First-principles data

At the DFT-r2SCAN level, CaGa2AsPO7 (R3) shows an energy of mixing ΔE_mix (reference states: CaGa2As2O7 and CaGa2P2O7, both in space group R32) of 0.386 meV atom⁻¹.